Computed values

When Ca2Co3Rh2B4 (space group Fmmm, No. 69) is calculated with DFT (r2SCAN), the bulk modulus is 168 GPa.